Calculated properties

| formula | symmetry | system | functional | remark | surface energy [J/m²] |
|---|---|---|---|---|---|
| (010)-oriented HfZrTiN3 surface | Imm2 | 4.4 Å thick | PET-MAD-S 1.6 (machine-learned potential) | - | 1.5 |
| (111)-oriented face-centered cubic ruthenium surface | - | 8.7 Å thick | SevenNet-0 (machine-learned potential) | - | 2.9 |
| (001)-oriented lanthanum niobate surface | I41/a | 8.8 Å thick | DFT (LDA) | doubtful: it includes the strain energy of another functional's geometry | 0.9 |
| (100)-oriented FeAlF5 surface | Immm | 5.4 Å thick | DFT-PBEsol | - | 0.7 |
| petříčekite (copper diselenide) | - | (010) slab, 15.6 Å thick | r2SCAN+rVV10 | doubtful: it includes the strain energy of another functional's geometry | 0.5 |
| (010)-oriented GST surface | Cm | 9.0 Å thick | optB88-vdW | doubtful: it includes the strain energy of another functional's geometry | 0.4 |
| (100)-oriented Ga2AlP3 surface | Imm2 | 7.7 Å thick | DFT-PBEsol | - | 0.9 |
| (010)-oriented HfZrSi2 surface | P21/c | 13.8 Å thick | PET-OMat-S (machine-learned potential) | - | 2.2 |